First-principles data

Task: estimate the r²SCAN result for orthorhombic ZnCaBaSe₃ in #63.
Answer: lattice parameter along the a axis 4.243 Å, unit-cell edge length b 14.15 Å and cell parameter along the c axis 11.04 Å